rev-vdW-DF2 predicts that the band of the wag of NH2 bonded to Hf and Si (the 3rd highest in wavenumber of 3 such; one mode per cell) at the reacting site before the step N-HfCl3* + N2H4 → N-HfCl2(NHNH2)* + HCl (earlier: HfCl4 binds at N-H and loses Cl as HCl) on β-Si3N4(0001) covered with NH2 (6.0 nm⁻²) and NH (6.0 nm⁻²) (A_cell = 1.5 nm²) (remark: not checked against measurements; less sure, as it couples to atoms that were held) has an IR intensity per cell from the dynamic dipole normal to the surface of 12 km/mol.

DFT (PBEsol) gives the band of the O-H stretch of OH bonded to Hf and Si (one mode per cell) at the reacting site after the step Hf-O-H* + ZnEt2 → Hf-O-ZnEt* + C2H6 (earlier: HfCl4 binds at O-H and loses Cl as HCl, then H2O replaces the grafted group's Cl with OH, releasing HCl (three times)) on SiO2(101) (α-cristobalite, 4.9 single silanols/nm²) (A_cell = 1.6 nm²) (remark: not checked against measurements; another conformer than in r2SCAN+rVV10; the product may have lower forms; rough, from few k-points) an IR band intensity per simulation cell (sum over both field directions parallel to the surface) of 220 km/mol.